Simulation summary

crystal & space group & measured & method & result \\
\hline
CsKPdH$_2$ & Pnma & - & r2SCAN & mass per unit volume 3.66 g cm⁻³; E$_{coh}$ per atom 2.37 eV atom⁻¹ \\
V6Ge2Si & P-62m & - & r2SCAN & largest site-resolved magnetic moment 1.38 Bohr magnetons; μ_0M_s 0.20 T; abs(P(E$_F$)) 24 % \\
lithium tetrahydridoborate & Cmc2$_1$ & LiBH4 (Pnma): formation enthalpy = -190.8 kJ/mol (298 K) & r2SCAN & E$_{form}$ -0.34 eV atom⁻¹ \\
LuIrTeO$_6$ & P312 & - & HSE06 & magnetization M 0.00 μB per atom \\
SrCaFeH$_6$ & F$\bar{4}$3m & - & PBE & magnetization M 0.00 μB per atom \\
La$_3$Cr$_2$N$_6$ & I4/mmm & - & PBE & mass per unit volume 6.76 g cm⁻³; formation energy with respect to competing phases -74 meV/atom; E$_{coh}$ per atom 5.80 eV atom⁻¹; density of states at the Fermi level 0.41 per eV per atom \\
RhPt8B & R3m & - & r2SCAN & E$_{form}$ -0.08 eV atom⁻¹ \\
Zr2PdAu3Zn2 & P4/nmm & - & PBE & E$_{form}$ -0.52 eV atom⁻¹ \\
Li$_3$Y$_2$As$_2$P & R$\bar{3}$m & - & HSE06 & calculated VBM–CBM gap 0.00 eV \\
rhodium orthovanadate & Pmmn & - & r2SCAN & average volume per atom 10.2 Å^3/atom \\
Co$_3$NiB$_2$ & Fmm2 & - & r2SCAN & E$_{form}$ -0.19 eV atom⁻¹ \\
Li$_2$TeCl$_6$ & P$\bar{3}$1m & - & r2SCAN & Cl Bader charge -0.62 e \\
ScBe$_2$Si$_2$ & I4/mmm & - & r2SCAN & average volume per atom 13.6 Å^3/atom \\
ordered TlI$_{0.5}$Br$_{0.5}$ & Fm$\bar{3}$m & - & r2SCAN & r2SCAN high-frequency relative permittivity 6.10 \\
NiPt3 & I4/mmm & - & PBEsol & average volume per atom 14.0 Å^3/atom \\
PbFe2O4 & P6322 & - & r2SCAN+U & calculated VBM–CBM gap 2.85 eV \\